Computed values

compound & space group & theory & calculated E_gap [eV] \\
\hline
lithium hexachloroiridate(IV) (Li2IrCl6) & No. 148 & HSE06 & 0.93 \\
CsTlPbBi2 & I-4m2 & HSE06 & 0.00 \\
Ga2Cu3Y2 & No. 12 & r²SCAN & 0.00 \\
NH4CuPO4·H2O & No. 31 & HSE06 & 3.07 \\
MnBa2PoO6 & No. 225 & HSE06 & 1.08 \\
ekanite (ThCa2Si8O20) & - & r²SCAN & 5.62 \\
Al5Mn2 & No. 194 & r²SCAN & 0.00 \\
Y2FeSi2 & C2/m & r²SCAN & 0.00 \\